DFT results

Calculations on a Sb(Si) center in CrB-type CaSi (1 of 16 replaced) with DFT-PBEsol yield an energy of substitution of -0.09 eV.
With SevenNet-l3i5 (machine-learned potential), we obtain for N substituting for O (site 4 of 4) in HfZrO4 in Pc (1 in 16) an energy of substitution of 5.35 eV.
With PBE+D3(BJ), we obtain for vanadium substituting for Nb in trigonal HfNbS4 in No. 164 (1 of 4 replaced) (remark: doubtful) an energy of substitution of 0.71 eV.
Calculations on a Bi(Sn) center in trigonal SnSi2CGe2 in No. 156 (1 of 4 replaced) with PET-OMat-S (machine-learned potential) yield an energy of substitution of 1.27 eV.
With DFT-PBEsol, we obtain for a Ti(Sc) center in rhombohedral ScIn2AlO6 in No. 146 (1 of 4 replaced) an energy of substitution of 2.00 eV.
With WC, we obtain for a Lu(Zr) center (4-fold site) in tetragonal Zr3GeO8 in No. 121 (1 of 6 replaced) (remark: doubtful: it includes the strain energy of another functional's geometry) an energy of substitution of 2.36 eV.
With rev-vdW-DF2, we obtain for a N(Se) center (site 1 of 3) in trigonal WMoSSe3 in No. 156 (1 of 12 replaced) an energy of substitution of 1.16 eV.
With DFT-PBE, we obtain for a Sn(Nb) center in tetragonal KNbF6 in No. 132 (1 of 4 replaced) an energy of substitution of 7.79 eV.
Calculations on a Cd(Ga) center in hexagonal GaN in No. 186 (+4.5% (0001) epitaxial strain, dopant fraction 1/18) with DFT-PBEsol (remark: doubtful: it includes the strain energy of another functional's geometry) yield an energy of substitution of 3.26 eV.
Calculations on a S(I) center in orthorhombic BiSeI in No. 62 (1 of 8 replaced) with rev-vdW-DF2 yield an energy of substitution of 1.85 eV.
With DFT-PBE, we obtain for a Ga(Ge) center (site 3 of 3) in monoclinic Ge3Si3N8 in No. 6 (1 of 6 replaced) an energy of substitution of 0.70 eV.
Calculations on B substituting for Ge in Si4Ge3C in P-43m (1 in 12) with MACE-MPA-0 (machine-learned potential) yield an energy of substitution of 0.11 eV.
Calculations on In substituting for Hg (site 1 of 4) in Hg4Se3Te in P3m1 (1 in 16) with DFT-r2SCAN yield an energy of substitution of -0.55 eV.
Calculations on a Cl(O) center (site 4 of 4) in monoclinic Mg4Zn3O7 in No. 12 (1 of 21 replaced) with DFT-r2SCAN (remark: doubtful: it includes the strain energy of another functional's geometry) yield an energy of substitution of 5.56 eV.
Calculations on a Zn(Si) center in orthorhombic NiSi2 in No. 71 (+2% (110) epitaxial strain, dopant fraction 1/16) with PET-OMAD-S (machine-learned potential) yield an energy of substitution of -0.30 eV.
With DFT-PBE, we obtain for I substituting for Te (next to 2 Pd and 1 Pt) in PtPdTe2Se2 in Pm (1 in 8) an energy of substitution of 0.44 eV.
Calculations on a Ga(Sn) center in CdI2-type SnSe2 (1 of 9 replaced) with PBE+D3(BJ) yield an energy of substitution of 0.67 eV.
Calculations on a Sn(Ti) center (site 3 of 3) in triclinic Hf2Ti5N7 in No. 2 (1 of 10 replaced) with DFT-PBE (remark: doubtful: it includes the strain energy of another functional's geometry) yield an energy of substitution of 6.90 eV.
Calculations on a Pb(Ga) center (site 2 of 3) in trigonal Ga6AsN5 in No. 157 (1 of 18 replaced) with DFT-PBE yield an energy of substitution of 2.91 eV.
Calculations on a Cl(Se) center in 2H-WSSe in No. 186 (1 of 8 replaced) with DFT (LDA) (remark: doubtful: it includes the strain energy of another functional's geometry) yield an energy of substitution of 0.72 eV.
Calculations on a P(Ge) center (next to 3 Ge and 1 Sn) in hexagonal SnGe3 in No. 186 (1 of 24 replaced) with PBE+D3(BJ) (remark: doubtful: it includes the strain energy of another functional's geometry) yield an energy of substitution of 0.50 eV.
Calculations on a P(S) center in trigonal TaInS2 in No. 156 (1 of 18 replaced) with DFT-PBEsol yield an energy of substitution of 1.53 eV.
With DFT-PBE, we obtain for an In(Sn) center (site 1 of 4) in trigonal Sn4Ge2SeTe5 in No. 156 (1 of 12 replaced) an energy of substitution of 0.18 eV.
With r²SCAN+rVV10, we obtain for a Sb(Nb) center in hexagonal NbWS4 in No. 187 (1 of 4 replaced) an energy of substitution of 5.11 eV.